Calculated properties

When Ti$_{5}$Ru [No. 123] is calculated with r²SCAN, the D(E) averaged from about 0.2 eV below to about 0.2 eV above E$_{F}$ is 1.276 states/eV per atom.
When TaSi [No. 187] is calculated with vdW-DF3-opt2, the D(E) averaged from about 0.2 eV below to about 0.2 eV above E$_{F}$ is 0.402 states/eV per atom and the ⟨v$_{F}$⟩ is 6.554 10⁵ m/s.
When V2SiMoC4 [P3m1] (-1% biaxial strain in the (0001) plane) is calculated with GGA-PBEsol, the D(E) averaged from about 0.2 eV below to about 0.2 eV above E$_{F}$ is 0.515 states/eV per atom, the elastic strain energy is 1.909 meV/atom and the average of the two in-plane principal stresses (tension taken as positive) is -2.680 GPa.
When Sb$_{4}$GaP$_{4}$As [No. 44] is calculated with DFT-LDA, the D(E) averaged from about 0.2 eV below to about 0.2 eV above E$_{F}$ is 0.327 states/eV per atom.
We ran DFT-LDA on Hf$_{2}$Ru [No. 164] and found that its D(E) averaged from about 0.2 eV below to about 0.2 eV above E$_{F}$ is 1.209 states/eV per atom.
When ScTaP$_{2}$ [No. 166] is calculated with GGA-PBEsol, the D(E) averaged from about 0.2 eV below to about 0.2 eV above E$_{F}$ is 0.359 states/eV per atom, the ⟨v$_{F}$⟩ is 5.342 10⁵ m/s, the Hill shear modulus is 84.25 GPa, the polycrystalline Young's modulus (Hill) is 211.9 GPa, the second-order elastic constant C$_{11}$ is 255.3 GPa and the second-order elastic constant C$_{12}$ is 72.89 GPa.
When SrAg$_{5}$ [No. 216] (at 1.5 GPa) is calculated with DFT-LDA, the D(E) averaged from about 0.2 eV below to about 0.2 eV above E$_{F}$ is 0.503 states/eV per atom.
When TaMo$_{5}$ [No. 65] (at 10 GPa) is calculated with WC, the D(E) averaged from about 0.2 eV below to about 0.2 eV above E$_{F}$ is 0.500 states/eV per atom.